Os (osmium) (P63/mmc), freestanding [10-10]-oriented nanowire, 1.16 nm in diameter,, 36 atoms/cell, 300 K, I ∥ wire axis, site-projected within atomic spheres
functional: r2SCAN
remark: magnetic here, unlike the bulk, perhaps spuriously; functionals differ widely on its moments
relative contribution of under-coordinated atoms to the ballistic conductance: 74.0 %

NiSi2 (nickel disilicide) (Fm-3m), free-standing (111) nanofilm (thickness 1.55 nm), 15 atomic layers, Si termination top and bottom, bulk-truncated d12(Si–Ni) = 0.78 Å, 300 K, I ∥ [10-1], site-projected within atomic spheres
functional: r2SCAN
proportion of the total ballistic conductance G_bal in atomic plane 7 from the top (a plane of silicon): 3.3 %
proportion of the total ballistic conductance G_bal in atomic plane 8 from the top (a plane of nickel): 13.6 %

MoSi2 (I4/mmm), free-standing 0.59 nm thick (101) film, 6 atomic layers, both faces Si-terminated and cut 0.99 Å above the next Mo layer, with 7.4 F atoms/nm² adsorbed in an ordered layer on the top face, 300 K, current along [010], by projection on atomic spheres
functional: r2SCAN
fraction of the ballistic conductance carried by the adsorbed F atoms: 0.6 %
proportion of the total ballistic conductance G_bal in atomic plane 1 from the top (a plane of silicon): 2.0 %
proportion of the total ballistic conductance G_bal in atomic plane 2 from the top (a plane of molybdenum): 28.7 %
proportion of the total ballistic conductance G_bal in atomic plane 3 from the top (a plane of silicon): 2.6 %
proportion of the total ballistic conductance G_bal in atomic plane 4 from the top (a plane of silicon): 2.5 %
proportion of the total ballistic conductance G_bal in atomic plane 5 from the top (a plane of molybdenum): 53.1 %

Rh (Fm-3m), free-standing 1.06 nm diameter [111] nanowire, 42 atoms per repeat, 300 K, current along the wire, by projection on atomic spheres
functional: r2SCAN
remark: magnetic here, unlike the bulk, perhaps spuriously; functionals differ widely on its moments; the k-mesh may miscount a channel
relative contribution of under-coordinated atoms to the ballistic conductance: 74.0 %

AlIr (Pm-3m), freestanding [100]-oriented nanowire, 0.96 nm in diameter,, 16-atom Al8Ir8 repeat unit, axial transport at 300 K, atomic-sphere projection
functional: r2SCAN
relative contribution of under-coordinated atoms to the ballistic conductance: 79.0 %

RuSi (ruthenium monosilicide) (Pm-3m), free-standing (110) nanofilm (thickness 0.82 nm), 4-layer slab at 300 K, current in the [001] direction, from site projections within atomic spheres
functional: r2SCAN
proportion of the total ballistic conductance G_bal on the Ru and Si atoms of plane 1 from the top: 33.1 %
proportion of the total ballistic conductance G_bal on the Ru and Si atoms of plane 2 from the top: 16.9 %

CuAl2 (copper dialuminide) (I4/mcm), free-standing (110) nanofilm (thickness 0.99 nm), ordered fluorine adsorption at 4.9 atoms/nm² on the upper face of a slab of 9 atomic planes, each side ending in Al initially 1.35 Å from the Al plane beneath, conduction along [001] at 300 K, decomposed by atomic-sphere weights
functional: r2SCAN
proportion of the total ballistic conductance G_bal in atomic plane 6 from the top (a plane of aluminum): 5.1 %
proportion of the total ballistic conductance G_bal in atomic plane 7 from the top (a plane of copper): 28.4 %
proportion of the total ballistic conductance G_bal in atomic plane 8 from the top (a plane of aluminum): 4.6 %
proportion of the total ballistic conductance G_bal in atomic plane 9 from the top (a plane of aluminum): 10.9 %

IrSi (iridium monosilicide) (Pnma), freestanding [010]-oriented nanowire, 0.74 nm in diameter,, 10-atom Ir5Si5 repeat unit, axial transport at 300 K, atomic-sphere projection
functional: r2SCAN
remark: magnetic here, unlike the bulk, perhaps spuriously; functionals differ widely on its moments; its moments gain little, and may vanish with more k-points
relative contribution of under-coordinated atoms to the ballistic conductance: 83.0 %

Co (Fm-3m), free-standing 0.69 nm thick (100) film, 4 atomic layers, 300 K, current along [011], by projection on atomic spheres
functional: PBEsol
remark: a lower magnetic state may have been missed
G_layer/G_total (ballistic, layer 1 from the top): 26.2 %
G_layer/G_total (ballistic, layer 2 from the top): 23.8 %

CoSi2 (cobalt disilicide) (Fm-3m), free-standing (111) nanofilm (thickness 2.97 nm), 29 atomic planes thick, silicon outermost on each side, initially 1.53 Å from the silicon plane beneath, conduction along [10-1] at 300 K, decomposed by atomic-sphere weights
functional: r2SCAN
proportion of the total ballistic conductance G_bal in atomic plane 19 from the top (a plane of silicon): 1.1 %
proportion of the total ballistic conductance G_bal in atomic plane 20 from the top (a plane of silicon): 1.1 %
proportion of the total ballistic conductance G_bal in atomic plane 21 from the top (a plane of cobalt): 8.7 %
proportion of the total ballistic conductance G_bal in atomic plane 22 from the top (a plane of silicon): 1.2 %
proportion of the total ballistic conductance G_bal in atomic plane 23 from the top (a plane of silicon): 1.1 %
proportion of the total ballistic conductance G_bal in atomic plane 24 from the top (a plane of cobalt): 8.0 %

Cu (copper) (Fm-3m), free-standing (100) nanofilm (thickness 5.01 nm), 28-layer slab at 300 K, current in the [011] direction, from site projections within atomic spheres
functional: r2SCAN
G_layer/G_total (ballistic, layer 1 from the top): 3.3 %
G_layer/G_total (ballistic, layer 2 from the top): 3.5 %
G_layer/G_total (ballistic, layer 3 from the top): 3.6 %
G_layer/G_total (ballistic, layer 4 from the top): 3.7 %
G_layer/G_total (ballistic, layer 5 from the top): 3.6 %
G_layer/G_total (ballistic, layer 6 from the top): 3.6 %

CoSi (P213), free-standing 2.41 nm thick (100) film, 44 atomic layers, both faces Co/Si-terminated and cut 0.87 Å above the next Co/Si layer, 300 K, current along the more conductive in-plane <100> axis, by projection on atomic spheres
functional: r2SCAN
remark: magnetic here, unlike the bulk, perhaps spuriously; functionals differ widely on its moments
proportion of the total ballistic conductance G_bal in atomic plane 43 from the top (a plane of silicon): 1.6 %
proportion of the total ballistic conductance G_bal in atomic plane 44 from the top (a plane of cobalt): 8.2 %

NiSi (Pnma), free-standing 0.77 nm thick (100) film, 12 atomic layers, both faces Si-terminated and cut 0.87 Å above the next Ni layer, with 5.4 O atoms/nm² adsorbed in an ordered layer on the top face, 300 K, current along [010], by projection on atomic spheres
functional: r2SCAN
fraction of the ballistic conductance carried by the adsorbed O atoms: 3.0 %
proportion of the total ballistic conductance G_bal in atomic plane 1 from the top (a plane of silicon): 1.5 %
proportion of the total ballistic conductance G_bal in atomic plane 2 from the top (a plane of nickel): 17.2 %
proportion of the total ballistic conductance G_bal in atomic plane 3 from the top (a plane of nickel): 10.6 %
proportion of the total ballistic conductance G_bal in atomic plane 4 from the top (a plane of silicon): 4.0 %
proportion of the total ballistic conductance G_bal in atomic plane 5 from the top (a plane of silicon): 2.0 %

W (tungsten) (Im-3m), free-standing (111) nanofilm (thickness 0.73 nm), 8-layer slab at 300 K, current in the [10-1] direction, from site projections within atomic spheres
functional: r2SCAN
remark: magnetic here, unlike the bulk, perhaps spuriously; functionals differ widely on its moments
G_layer/G_total (ballistic, layer 1 from the top): 17.7 %
G_layer/G_total (ballistic, layer 2 from the top): 10.3 %
G_layer/G_total (ballistic, layer 3 from the top): 14.1 %
G_layer/G_total (ballistic, layer 4 from the top): 7.8 %

Ru (ruthenium) (P63/mmc), free-standing (10-10) nanofilm (thickness 3.05 nm), thickness 26 atomic layers, ruthenium outermost on each face, cut 0.78 Å above the subsurface layer, 300 K, current flow in the [1-210] direction, resolved by atomic-sphere projection
functional: r2SCAN
remark: magnetic here, unlike the bulk, perhaps spuriously; functionals differ widely on its moments
G_layer/G_total (ballistic, layer 13 from the top): 3.4 %
G_layer/G_total (ballistic, layer 14 from the top): 3.4 %
G_layer/G_total (ballistic, layer 15 from the top): 3.6 %
G_layer/G_total (ballistic, layer 16 from the top): 3.7 %
G_layer/G_total (ballistic, layer 17 from the top): 3.5 %
G_layer/G_total (ballistic, layer 18 from the top): 3.5 %

Al3Sc (scandium trialuminide) (Pm-3m), free-standing (111) nanofilm (thickness 1.18 nm), 5 layers of atoms, upper face decorated with ordered nitrogen adatoms (3.5 nm⁻²), J ∥ [10-1], T = 300 K, decomposed by projected weight in spheres around the atoms
functional: r2SCAN
fraction of the ballistic conductance carried by the adsorbed N atoms: 3.2 %
proportion of the total ballistic conductance G_bal on the Al and Sc atoms of plane 1 from the top: 14.4 %
proportion of the total ballistic conductance G_bal on the Al and Sc atoms of plane 2 from the top: 18.4 %
proportion of the total ballistic conductance G_bal on the Al and Sc atoms of plane 3 from the top: 17.4 %
proportion of the total ballistic conductance G_bal on the Al and Sc atoms of plane 4 from the top: 21.4 %
proportion of the total ballistic conductance G_bal on the Al and Sc atoms of plane 5 from the top: 25.1 %

NiAl (nickel monoaluminide) (Pm-3m), free-standing (111) nanofilm (thickness 1.07 nm), 13 atomic layers thick, Al-terminated top and bottom, top side covered with 7.1 ordered Cl adatoms per nm², current in the [10-1] direction at 300 K, site-projected within atomic spheres
functional: r2SCAN
proportion of the total ballistic conductance G_bal in atomic plane 12 from the top (a plane of nickel): 9.9 %
proportion of the total ballistic conductance G_bal in atomic plane 13 from the top (a plane of aluminum): 1.8 %

Mo2N (I41/amd), free-standing 0.75 nm thick (101) film, 12 atomic layers, both faces Mo-terminated and cut 0.94 Å above the next Mo/N layer, 300 K, current along [010], by projection on atomic spheres
functional: r2SCAN
proportion of the total ballistic conductance G_bal in atomic plane 1 from the top (a plane of molybdenum): 18.9 %
proportion of the total ballistic conductance G_bal in atomic plane 2 from the top (a plane of molybdenum): 7.7 %
proportion of the total ballistic conductance G_bal in atomic plane 3 from the top (a plane of nitrogen): 1.7 %
proportion of the total ballistic conductance G_bal in atomic plane 4 from the top (a plane of nitrogen): 1.0 %
proportion of the total ballistic conductance G_bal in atomic plane 5 from the top (a plane of molybdenum): 7.9 %
proportion of the total ballistic conductance G_bal in atomic plane 6 from the top (a plane of molybdenum): 12.9 %

Mo (molybdenum) (Im-3m), free-standing (111) nanofilm (thickness 0.73 nm), 8-layer slab at 300 K, current in the [10-1] direction, from site projections within atomic spheres
functional: r2SCAN
G_layer/G_total (ballistic, layer 1 from the top): 16.5 %
G_layer/G_total (ballistic, layer 2 from the top): 10.8 %
G_layer/G_total (ballistic, layer 3 from the top): 15.2 %
G_layer/G_total (ballistic, layer 4 from the top): 7.6 %

Pt (Fm-3m), free-standing 4.07 nm thick (111) film, 18 atomic layers, 300 K, current along [10-1], by projection on atomic spheres
functional: PBEsol
G_layer/G_total (ballistic, layer 7 from the top): 5.6 %
G_layer/G_total (ballistic, layer 8 from the top): 5.6 %
G_layer/G_total (ballistic, layer 9 from the top): 5.5 %
G_layer/G_total (ballistic, layer 10 from the top): 5.5 %
G_layer/G_total (ballistic, layer 11 from the top): 5.6 %
G_layer/G_total (ballistic, layer 12 from the top): 5.6 %

TaN (tantalum nitride) (P-6m2), free-standing (0001) nanofilm (thickness 1.01 nm), thickness 7 atomic layers, two Ta-terminated surfaces, T = 300 K, I ∥ [11-20], resolved by atomic-sphere weights
functional: r2SCAN
remark: magnetic here, unlike the bulk, perhaps spuriously; functionals differ widely on its moments; another spin state competes
proportion of the total ballistic conductance G_bal in atomic plane 1 from the top (a plane of tantalum): 43.2 %
proportion of the total ballistic conductance G_bal in atomic plane 2 from the top (a plane of nitrogen): 1.4 %
proportion of the total ballistic conductance G_bal in atomic plane 3 from the top (a plane of tantalum): 5.1 %
proportion of the total ballistic conductance G_bal in atomic plane 4 from the top (a plane of nitrogen): 0.4 %
proportion of the total ballistic conductance G_bal in atomic plane 5 from the top (a plane of tantalum): 5.1 %
proportion of the total ballistic conductance G_bal in atomic plane 6 from the top (a plane of nitrogen): 1.4 %

TiSi2 (Fddd), free-standing 0.64 nm thick (001) film, with a the shortest axis and c the longest, 3 atomic layers, 300 K, current along [1-10], by projection on atomic spheres
functional: r2SCAN
proportion of the total ballistic conductance G_bal on the Ti and Si atoms of plane 1 from the top: 34.3 %
proportion of the total ballistic conductance G_bal on the Ti and Si atoms of plane 2 from the top: 23.5 %
proportion of the total ballistic conductance G_bal on the Ti and Si atoms of plane 3 from the top: 42.1 %

AlPt (P213), free-standing (100) nanofilm (thickness 2.19 nm), 18-atomic-layer slab, both surfaces Al/Pt-terminated and cut 0.92 Å above the next Al/Pt layer, T = 300 K, transport along the lower-conductance in-plane <100> direction, projected onto atomic spheres
functional: r2SCAN
proportion of the total ballistic conductance G_bal on the Al and Pt atoms of plane 7 from the top: 3.3 %
proportion of the total ballistic conductance G_bal on the Al and Pt atoms of plane 8 from the top: 3.4 %
proportion of the total ballistic conductance G_bal on the Al and Pt atoms of plane 9 from the top: 3.0 %
proportion of the total ballistic conductance G_bal on the Al and Pt atoms of plane 10 from the top: 3.3 %
proportion of the total ballistic conductance G_bal on the Al and Pt atoms of plane 11 from the top: 3.5 %
proportion of the total ballistic conductance G_bal on the Al and Pt atoms of plane 12 from the top: 4.0 %

RhAl (rhodium aluminide) (Pm-3m), free-standing (111) nanofilm (thickness 1.12 nm), thickness 13 atomic layers, two Al-terminated surfaces, T = 300 K, I ∥ [10-1], resolved by atomic-sphere weights
functional: r2SCAN
proportion of the total ballistic conductance G_bal in atomic plane 7 from the top (a plane of aluminum): 1.5 %

NbAs (niobium arsenide) (I41md), free-standing (001) nanofilm (thickness 1.77 nm), 12 atomic planes, asymmetric terminations, upper face ending in Nb and carrying ordered N adatoms at a coverage of 8.3 nm⁻², 300 K, in-plane transport along the less conducting <100> axis, site-projected within atomic spheres
functional: r2SCAN
proportion of the total ballistic conductance G_bal in atomic plane 12 from the top (a plane of arsenic): 9.7 %

CoAl (cobalt aluminide) (Pm-3m), free-standing (111) nanofilm (thickness 1.22 nm), thickness 15 atomic layers, two Al-terminated surfaces, T = 300 K, I ∥ [10-1], resolved by atomic-sphere weights
functional: PBEsol
proportion of the total ballistic conductance G_bal in atomic plane 1 from the top (a plane of aluminum): 2.1 %
proportion of the total ballistic conductance G_bal in atomic plane 2 from the top (a plane of cobalt): 21.3 %
proportion of the total ballistic conductance G_bal in atomic plane 3 from the top (a plane of aluminum): 0.9 %
proportion of the total ballistic conductance G_bal in atomic plane 4 from the top (a plane of cobalt): 11.5 %
proportion of the total ballistic conductance G_bal in atomic plane 5 from the top (a plane of aluminum): 0.4 %
proportion of the total ballistic conductance G_bal in atomic plane 6 from the top (a plane of cobalt): 9.2 %

TiN (titanium nitride) (Fm-3m), freestanding [111]-oriented nanowire, 0.79 nm in diameter,, 38-atom Ti19N19 repeat unit, axial transport at 300 K, atomic-sphere projection
functional: r2SCAN
remark: magnetic here, unlike the bulk, perhaps spuriously; very sensitive to the Fermi level; the k-mesh may miscount a channel
relative contribution of under-coordinated atoms to the ballistic conductance: 82.0 %

RuAl (ruthenium aluminide) (Pm-3m), free-standing (111) nanofilm (thickness 1.12 nm), 13 atomic layers thick, Al-terminated top and bottom, top side covered with 6.5 ordered N adatoms per nm², current in the [10-1] direction at 300 K, site-projected within atomic spheres
functional: r2SCAN
remark: the adsorbed layer is unstable against desorbing as molecules
proportion of the total ballistic conductance G_bal in atomic plane 6 from the top (a plane of ruthenium): 13.6 %
proportion of the total ballistic conductance G_bal in atomic plane 7 from the top (a plane of aluminum): 0.3 %
proportion of the total ballistic conductance G_bal in atomic plane 8 from the top (a plane of ruthenium): 14.9 %
proportion of the total ballistic conductance G_bal in atomic plane 9 from the top (a plane of aluminum): 0.5 %
proportion of the total ballistic conductance G_bal in atomic plane 10 from the top (a plane of ruthenium): 16.4 %
proportion of the total ballistic conductance G_bal in atomic plane 11 from the top (a plane of aluminum): 0.6 %

Ag (Fm-3m), free-standing 1.55 nm diameter [100] nanowire, 45 atoms per repeat, 300 K, current along the wire, by projection on atomic spheres
functional: r2SCAN
relative contribution of under-coordinated atoms to the ballistic conductance: 51.0 %